We ran transition-state theory on ωB97M-V//r2SCAN+rVV10 on the etch step *HfCl2 + *O + HF(g) + HF(g) → *HfCl2-F + *O-H + HF(g), where F is shared with Hf (HF splitting its H-F bond over HfCl2 and O, with a second HF as the proton's relay) on chlorinated monoclinic HfO2(-111), with 2.3 terminal Cl and 6.9 bridging Cl per nm² (at a site where one Hf atom starts bonded to O at 1.98, O at 2.03, O at 2.06, O at 2.17, O at 2.31, Cl at 2.42, Cl at 2.73 Å, 1.31 nm² cell) (remark: not checked against measurements; a higher saddle may lie on the way; includes the strain of a crowded layer) and found that its log10 of the rate constant (s⁻¹) from the adsorbed state at 25 °C is -11.5, its log10 of the rate constant (s⁻¹) from the adsorbed state at 250 °C is -2.2 and its log10 of the rate constant (s⁻¹) from the adsorbed state at 600 °C is 2.7.

We ran HSE06 hybrid DFT on a Mo atom occupying a Ga lattice site (MoGa) in beta-Ga2O3 in C2/m (6-fold O-coordinated Ga site, mean distance 2.00 Å, total magnetic moment 2 μB for q = +1 and 3 μB for q = 0) (remark: such barriers missed their lab check, and real ones can be far lower) and found that its electron capture barrier from Marcus theory (initial charge state +1) is 0.00 eV.

When one B atom on free-standing monolayer h-BN with a 21.8° tilt boundary of pentagons and heptagons, with B-B bonds (incident from below and resting where it lands, relaxed defect with inequivalent faces) is calculated with r2SCAN+rVV10 (remark: bonds of the sheet break open), the total spin magnetic moment is 1 μ_B.

We ran HSE06 hybrid DFT on Ru in an interstitial position (Ru_{i}) in Ge4Se3S in P-1 (ordered alloy) (remark: a lower state may be missing; less sure for a partly filled d or f shell; a charge may not be stable; this method missed its lab check) and found that its (-2/-1) level relative to the valence band maximum is 0.92 eV and its (-2/-1) level's depth below the conduction band minimum is 0.54 eV.

When the C–Y complex (CO–YAl) in α-Al2O3 in R-3c (charge +3, spin 1/2, about C1 symmetry, nucleus: O with 1 C at 1.40 Å and 3 Al at 1.94 to 2.11 Å, 1.4 Å from the atom with the most spin) is calculated with r2SCAN on HSE06 geometries (remark: in a test radical the isotropic part was over 25% off the all-electron value), the isotropic ¹⁷O hyperfine constant A_iso is -19.5 MHz and the uniaxial hyperfine constant b of the oxygen-17 nucleus (A∥ = a + 2b) is -15.3 MHz.

When a C atom (bonded to 4 Si at 1.88 to 1.91 Å; 2.8 Å from the defect's centre; 1.3 Å into the 4H-SiC from the interface at the Si face (0001) of 4H-SiC) at interstitial H (charge 0; spin moment 1 μB; 1.5 Å into the amorphous SiO2 from the interface at the Si face (0001) of 4H-SiC) in a stack of N-incorporated SiO2 on the polar surfaces of 4H-SiC is calculated with r2SCAN ΔSCF on HSE06 geometries (remark: atoms' shifts narrowly missed their lab check; one small model of the interface; the mean of any spin-split line; includes a wider rearrangement of the stack; atoms move off their sites), the defect-induced shift in the C 1s binding energy of the same atom is 1.44 eV.

When K on B's site in BN in F-43m is calculated with HSE06 hybrid DFT (remark: not converged with the cell's size), the ZPL of the conduction-band-to-defect transition (initial charge state -1) is 2.65 eV, the lattice relaxation energy for electron capture by the -1 charge state is 0.87 eV, the ⟨ħω⟩ (e⁻ capture, initial q = -1) is 99 meV, the Huang–Rhys factor (lower bound) for electron capture in the -1 charge state is 8.8, the classical barrier for electron capture by multiphonon emission at a center of charge -1 is 0.91 eV and the PL band maximum ħω_max for radiative capture of a CBM electron in charge state -1 is 1.78 eV.

We ran harmonic transition-state theory on rev-vdW-DF2 on the reaction IrO(MeCp)* → IrO* + (MeCp)* on Ir(111) (remark: this method missed its lab check on barriers; an adsorbate's ring lies on the surface, and has nearly left its metal; the path may rise further; only an estimate, as no saddle converged) and found that its base-10 logarithm of the forward reaction rate constant in s⁻¹ at 200 °C is 2.8, its base-10 logarithm of the forward reaction rate constant in s⁻¹ at 300 °C is 4.9 and its base-10 logarithm of the forward reaction rate constant in s⁻¹ at 400 °C is 6.3.

When solid Co(C12H15Si)(cod) (C12H15Si has SMILES C[Si](C)(C)[c-]1ccc2ccccc21) (molecular crystal, space group Pbca, 8 formula units per primitive cell) is calculated with r2SCAN-D4//rev-vdW-DF2 (remark: the same calculation in rev-vdW-DF2 missed its lab check on differences between like compounds), the electronic energy change on sublimation (no vibrational terms) is 110.9 kJ mol⁻¹, the latent heat of sublimation at 298 K, estimated by subtracting 2RT from the static energy is 105.9 kJ mol⁻¹ and the D4 vdW part of the vibrationless sublimation energy is 80.8 kJ mol⁻¹.

When Al on Si's site next to B on C's site in 4H-SiC in P63mc (4H polytype, charge -1, spin 1/2, on the hexagonal site of Si and the quasi-cubic site of C, about Cs symmetry, nucleus: B with 3 Si at 1.91 Å and 1 Al at 2.12 Å, part of the defect and with the most spin) is calculated with HSE06 hybrid DFT, the e²qQ/h for ¹¹B is 2.27 MHz, the electric field gradient asymmetry parameter is 0.02, the local spin population from Voronoi analysis is 0.471 electrons, the PAW-sphere s spin population of the atom is 0.015 electrons and the p contribution to the site's PAW-sphere spin magnetisation is 0.253 electrons.

We ran r2SCAN-D4/SMD//B3LYP-D4 on the Si–N bond-breaking reaction between HF2⁻ and a cluster mimicking silicon nitride (Si(NH2)3-NH2) under aqueous conditions (no further explicit waters, etchant at 1 mol/L, associative path) (remark: this method missed its lab check; with so few waters the barrier may be far off; ωB97M-V's Si-N barriers are far below those from measured etch rates) and found that its overall free-energy barrier ΔG‡ (25 °C, largest climb from the reactants or any earlier minimum) is 66.6 kJ mol⁻¹ and its log10 of the reaction rate per bond in 1/s from the Eyring equation at 25 °C with 1 M etchant is 1.1.

We ran optB86b-vdW on r2SCAN geometries on gallium impurity atoms dissolved in TaSi2 in P6222 (chemical potentials bounded by the elemental phases or spontaneous vacancy formation, competing compounds not considered) (remark: the same calculation in r2SCAN missed its lab check) and found that its equilibrium activation energy Q for diffusion via Si vacancies in the Ta-rich limit, measured from its lowest-energy site is 2.02 eV and its activation energy for Si-vacancy-mediated diffusion at equilibrium under Si-rich conditions, referenced to the most stable site is 2.70 eV.

We ran LC-ωPBE-D3(BJ)/SMD//B3LYP-D4 on aqueous-phase scission of the silicon–oxygen bond in SiF3-OSiH3 (a molecular model for SiO2) by H3PO4 (2 additional explicit water molecules, 1 M etchant, associative mechanism) (remark: this method missed its lab check; in ωB97M-V/SMD it lies below a neighboring minimum, so is no barrier from that side) and found that its relative Gibbs energy of TS1 (Si-O formation, 25 °C, separated reactants taken as zero) is 25.5 kJ mol⁻¹ and its Gibbs free energy of TS3 (H transfer) relative to the separated reactants at 25 °C is 15.3 kJ mol⁻¹.

We ran HSE06 ΔSCF on an added N atom (bonded to 1 H at 1.01 Å and 3 Al at 1.81 to 1.94 Å; 0.8 Å into the amorphous Al2O3 from the interface) at an O vacancy with added NH (charge 0; 0.6 Å into the amorphous Al2O3 from the interface) in a stack of amorphous Al2O3 film on amorphous InGa3Zn2O8 (remark: atoms' shifts narrowly missed their lab check; one small model of the interface; includes a wider rearrangement of the stack) and found that its core-level N 1s binding energy (on a scale that puts the mean O 1s line of the amorphous Al2O3 at 531 eV, calibrated to one measured line of each element) is 397.38 eV.

We ran HSE06 hybrid DFT on an N vacancy decorated with 2 H atoms in the interfacial region of Si3N4 on the polar faces of GaN (distance from interface 1 1.4 Å, within GaN, (0001) Ga-face in contact with Si3N4) (remark: one site in one model) and found that its total spin moment in charge state -1 is 0.00 μ_B.

When an O atom (bonded to 3 In and 2 Zn at 2.15 to 2.53 Å) in amorphous In-Zn-O with In:Zn = 1:2 (quenched structure 7, no defects) is calculated with r2SCAN with semicore states (remark: such values missed their lab check; a learned potential made the glass), the ¹⁷O C_Q is -1.62 MHz.

We ran r2SCAN+rVV10 on the etch step (*O)3Si(OSi(CH3)3) + HF(g) → (*O)2SiF(OSi(CH3)3) + *OH (HF breaking the Si-O back bond) on amorphous SiO2 with 2.1 OSiMe3 and 2.1 OH per nm² (at the Si that starts bonded to O at 1.59, O at 1.61, O at 1.65 and O at 1.65 Å, whose 1.65 Å bond breaks, 1.45 nm² cell) (remark: one patch of a glass that a learned potential made; one site of one small amorphous model) and found that its r(Si–F) (newly formed bond, product) is 1.59 angstrom and its r(O–H) (newly formed bond, product) is 0.97 angstrom.

We ran LAK on r2SCAN geometries on an In atom (with a share of the trapped electrons; neighbours O at 2.12, 2.15 and 2.22 Å; nearest metal In at 2.82 Å; 1.8 Å from the defect) at an O vacancy with one H 2.6 Å away (charge -1; as H on metal; the missing O was bonded to 4 In; the metals nearest to the vacant site are In at 1.8 Å, In at 2.1 Å, In at 2.3 Å, In at 3.0 Å and In at 3.9 Å) in a-In2O3 (remark: such values missed their lab check, which had only other elements; a learned potential made the glass; it may ionize in a larger cell; metals trap two of the electrons, and in HSE06 such forms are almost never as stable as charge +1) and found that its ¹¹⁵In NMR quadrupolar coupling parameter C_Q is -286 MHz and its quadrupolar asymmetry parameter η_Q is 0.26.

When an O vacancy near the interface of SiO2 on Si0.5Ge0.5(001) strained to Si (0.1 Å into the amorphous SiO2 from interface 1, total charge 0, reaction: Si-Si + HF → Si-F + H-Si) is calculated with r2SCAN meta-GGA (remark: one path at one site in one model; only H's modes are counted; not checked against measurements), the ZPE correction to the forward barrier (H) is -0.162 eV, the zero-point energy correction to the forward activation energy, with deuterium is -0.115 eV, the ZPE correction to the reverse activation energy (H) is -0.104 eV, the ZPE(transition state) − ZPE(final state) for deuterium is -0.073 eV, the zero-point energy correction to the reaction energy, with hydrogen is -0.058 eV and the ΔE_ZPE (reaction, D) is -0.041 eV.

When Al(N(CH3)2)(Me-amd) adsorbed on Al/Cu-terminated θ-CuAl2(101) (Me-amd: N,N'-dimethylacetamidinate) is calculated with rev-vdW-DF2 (remark: this method missed its lab check), the formation energy referenced to solid Al and gas-phase CH4, NH3 and H2 is 3.31 eV.

When a single W adatom on the Ta_0.75Au_0.25 top layer of Ta(110) is calculated with transition-state theory on RPBE with r2SCAN+rVV10's prefactor (remark: not checked against measurements; the added element's arrangement is assumed; the prefactor is assumed, and may be tenfold off), the surface exchange rate per path for the adatom at 25 °C is 0.60 s⁻¹, the surface exchange rate per path for the adatom at 100 °C is 210 s⁻¹, the surface exchange rate per path for the adatom at 250 °C is 170000 s⁻¹ and the surface exchange rate per path for the adatom at 400 °C is 6.9e+06 s⁻¹.

When the As–Cl complex (As_{Si}–Cl_{i}) in diamond cubic Si in Fd-3m (spin-polarized, total moment 0 μB at charge state +2 and 1 μB at charge state +1) is calculated with r2SCAN meta-GGA (remark: one charge is never the lowest (negative U); the pair isn't bound at some charges), the generalized coordinate change ΔQ, charge states +2/+1 is 1.80 amu^½ Å and the peak atomic displacement for the +2/+1 charge-state pair is 0.25 angstrom.

We ran r2SCAN meta-GGA on an O atom (bonded to 3 In and 1 Ga; 3.94 Å from the defect) at interstitial H (charge +1; as a hydroxyl; nearest metals Ga at 2.3 Å, Ga at 2.5 Å, In at 2.7 Å, In at 2.8 Å and Ga at 3.3 Å) in amorphous In-Ga oxide (In:Ga = 1:1) (remark: not checked against measurements; a learned potential made the glass; includes a lasting rearrangement of the glass; without the cell's charged background, about 0.2 eV higher per unit of positive charge; with the core hole its sign may differ) and found that its initial-state O 1s core-level binding energy shift relative to the O average in the defect-free film is 0.55 eV and its O 1s BE shift (initial state only, same atom, defective minus pristine) is 0.12 eV.

We ran transition-state theory on r2SCAN+rVV10 on the reaction Si-O + CH3OH → Si-OCH3 + H-O of one molecule with one Si-O bond in amorphous HfSiO4 (at one 1.62 Å bond picked as typical, with the attacked Si bonded to 4 O, and the leaving O to 2 Si at an angle of 133° to the bond) (remark: not checked against measurements; a learned potential made the glass; the search is unsure in glasses with a metal; no tunnelling or back reaction) and found that its log10 of the first-order rate constant in s⁻¹ at 400 °C for a molecule adjacent to the bond is 7.8, its log10 of the number of reactions per bond per second at 400 °C when equilibrated with the gas at 1 bar is -10.5, its log10 of the first-order rate constant in s⁻¹ at 900 °C for a molecule adjacent to the bond is 10.0 and its log10 of the number of reactions per bond per second at 900 °C when equilibrated with the gas at 1 bar is -4.7.